compound & space group & case & method & surface formation energy [J/m²] \\
\hline
CdSbSe$_{2}$I & No. 12 & (100)-oriented surface, 13.5 Å film & PET-OMAD-S (machine-learned potential) & 0.23 \\